At the r2SCAN level, Cr5B2P (space group Fmmm) shows a lattice constant a of 7.783 Å, a lattice constant b of 7.785 Å and a lattice constant c of 10.27 Å.

According to PET-OMat-S+D3(BJ) (machine-learned potential), W2Mo3S4Se6 (space group Cm) (remark: without LO-TO splitting) has a highest zone-center phonon frequency of 415 cm⁻¹.

According to SOGGA, a neutral missing Ga atom in Pt4Ni3Ga intermetallic (space group C2/m) (32-atom cell, from the pure elements) (remark: doubtful: it includes the strain energy of another functional's geometry) has a formation energy of 3.23 eV.

According to r2SCAN+rVV10, SnPtTe4 (tin platinum telluride) (space group P-1) has a reflectance at 589 nm of 52.45 %, a refractive index at 589 nm of 4.075, an extinction coefficient at 589 nm of 2.920, a refractive index at 193 nm of 1.124 and an extinction coefficient at 193 nm of 2.025.

According to HSE06, In2GaAl3Sb6 (indium gallium aluminum antimonide) (space group Pm) has a calculated widest gap near the Fermi level of 1.051 eV and a calculated gap between filled and empty levels of 1.051 eV.

According to sX-LDA, Cd4ZnSe2Te3(010) surface (space group Imm2) (8.8 Å film) has a calculated smallest direct gap of 1.780 eV.

At the HSE06+D3(BJ) level, a neutral S-on-Mo antisite defect in WMo2SnS8 (tungsten molybdenum tin sulfide) (space group P-6m2) (48-atom cell, from the pure elements) (remark: doubtful: it includes the strain energy of another functional's geometry) shows a formation energy of 6.61 eV.

According to r2SCAN, Cu incorporated on the Fe sublattice in rhombohedral BiFeO3 (1 in 8) has a calculated widest gap near the Fermi level of 0.744 eV and a calculated gap between filled and empty levels of 0.744 eV.

At the HSEsol level, a (010) film of Ga3PAs2 (about 10 Å thick ({10-10} on the underlying hexagonal axes)) shows an ionization potential of 5.35 eV.

At the HSEsol+SOC level, a (110)-oriented surface of CaY2Se4 (calcium yttrium selenide) (space group Imma) (14.5 Å film) shows a calculated band gap of 2.21 eV.

At the HSE06 level, Pu2SOF2 (space group P-4m2) (remark: doubtful: it includes the strain energy of another functional's geometry) shows an energy of mixing from PuOF and PuSF in the P4/nmm structure of 196.0 meV/atom.

At the r2SCAN level, a neutral C vacancy (site 3 of 4) in Ta7NbC8 (space group P2/m) (32-atom cell) shows a mean outward shift of the defect site's first shell of neighbours of 0.042 Å and a largest shift of a host atom of 0.045 Å.

At the HSE06 level, a neutral missing Pd atom in Pd2AgCu5 intermetallic (space group I4/mmm) (32-atom cell, from the pure elements) (remark: doubtful: it includes the strain energy of another functional's geometry) shows a formation energy of 1.70 eV.

At the r2SCAN level, Ba2Zn3HgAl2Ge2 (space group C2) shows a mean distance from Zn to its 4 nearest neighbours of 2.642 Å and a mean distance from Hg to its 4 nearest neighbours of 2.713 Å.

At the PBEsol level, the (11-20) surface of BaPdCuGa (space group R3m) (6.6 Å film) shows a density of states within about 0.2 eV of the Fermi level of 0.532 states/eV per atom.

According to r2SCAN, Cd incorporated on the Mg sublattice (site 1 of 2) in Mg2La intermetallic (space group P63/mmc) (1 in 24) has a lattice constant a of 6.224 Å, a lattice constant c of 10.09 Å, a mean distance from the doped site to its 6 nearest neighbours of 3.084 Å and a change in volume per atom of -0.623 %.